Computed values

According to DFT-r2SCAN, delafossite RhAgO2 in R-3m, no. 166 has a bulk modulus of 164 GPa.
At the r2SCAN+U level, Sm2CoAlO6 in P21/c shows a bulk modulus of 203 GPa.
According to r2SCAN+rVV10, ordered Na0.5Li0.5N3 in C2/m, no. 12 has a bulk modulus of 35 GPa.
According to DFT-r2SCAN, ThAgSbO in P4/nmm has a bulk modulus of 101 GPa.
According to DFT-r2SCAN, FePaC2 in Amm2, no. 38 has a bulk modulus of 207 GPa.
At the DFT-r2SCAN level, GaMoB in Cmcm, no. 63 shows a bulk modulus of 226 GPa.
According to DFT-r2SCAN, Si3O4NCl in Cm, no. 8 has a bulk modulus of 98 GPa.
According to DFT-r2SCAN, 3R-RhCuO2 has a bulk modulus of 184 GPa.
At the r2SCAN+rVV10 level, MgBaH2F2 in Cmc2_1, no. 36 shows a bulk modulus of 48 GPa.
According to r2SCAN+rVV10, NaCl-type NaI has a bulk modulus of 19 GPa. Measurements on it find a bulk modulus of 14.87 GPa (298 K, isothermal).
According to DFT-r2SCAN, ErInO3 in P63cm has a bulk modulus of 166 GPa.
According to DFT-r2SCAN, RhCuBe2 in Fm-3m has a bulk modulus of 192 GPa.
According to r2SCAN+rVV10, SrRbPSe2S2 in Pnma, no. 62 has a bulk modulus of 26 GPa.
According to r2SCAN+rVV10, CaHgOCl2 in C2/m has a bulk modulus of 38 GPa.
At the DFT-r2SCAN level, Au2CaO4 in I4_1/a, no. 88 shows a bulk modulus of 114 GPa.